Calculated properties

| Formula | System | Theory | Remark | Lower bound on the orders of magnitude by which uptake is faster on Cu(111) than on SiOCH at 150 °C | Upper bound of log_10(r_Cu(111)/r_SiOCH), r = uptake rate, at 150 °C |
|---|---|---|---|---|---|
| bare Cu(111) vs. methylated amorphous SiO2 standing in for SiOCH, σ(Si-CH3) = 2.8 nm⁻², σ(OH) = 1.4 nm⁻² | initial uptake of bis(ethylcyclopentadienyl)ruthenium after the inhibitor hexanethiol (100 Pa; a full layer wherever it stays), precursor at 10 Pa | transition-state theory on rev-vdW-DF2//r²SCAN+rVV10 (no better than guessing on published processes) | this method missed its lab check on sticking probabilities; first steps on ideal surfaces, not a film's selectivity; one patch of a glass that a learned potential made; the limits are for a further step that takes 1 s or no time; the slab may have a lower form; this approach missed its lab check on selectivity; uptake on Cu(111) is rough; uptake on SiOCH may be too high | -51.6 | -48.6 |